First-principles data

crystal	space group	system	functional	result
Ir2GaPb	P-6m2	(11-20) surface, 5.9 Å film	GGA-PBE	surface energy σ 1.19 J m⁻²
GeSb2Se4	R3m, #160	-	LDA	calculated minimum direct band gap 0.323 eV